Simulation summary

With PBE+D3(BJ), we obtain for monoclinic MoW$_{3}$Te$_{8}$ (space group Pm) (-3.6% uniaxial strain along [100]) (remark: doubtful: the cells may differ in a second way, such as a distortion that only some of them made, so their differences needn't come from the stated change) a cell volume per atom of 24.3 Å³ per atom.